rev-vdW-DF2 run on reaction Ir(cod)(Cp)* + O* → Ir(Cp)* + cyclo[CH(O)CH2CH2CHCHCH2CH2CH]* on Ir(211), cod: 1,5-cyclooctadiene (remark: the saddle is only one stage's, and another may be higher; the barrier may be far too high, as the path may not begin at the reactant's lowest pose; DFT didn't follow the whole path) finished: r(Ir···C) of the scissile bond in the transition structure = 2.16 Å, d(C–O) at the transition state for the incipient bond = 2.16 Å, magnitude of the imaginary frequency at the transition state in the rigid-slab approximation = 231 cm^-1, net QTAIM charge on the adsorbate in the transition state = -0.47 e, ZPE(TS) − ZPE(reactant state) = -0.14 eV